Calculated properties

When an O dangling bond (backed by one Si) near the interface of SiO2 on Si0.75Ge0.25(001) strained to Si (5.4 Å into the amorphous SiO2 from interface 1) is calculated with HSE06 hybrid DFT (remark: one site in one model; one charge is only metastable; a charge may be bound only by the small cell; has a partly filled orbital; this method missed its lab check), the vertical level above valence band of Si0.75Ge0.25 (charge 0 to -1) is -0.15 eV, the relaxation energy after the vertical transition (charge 0 to -1) is 0.26 eV and the mass-weighted displacement ΔQ between the charge states (0/-1) is 1.0 amu^½ Å.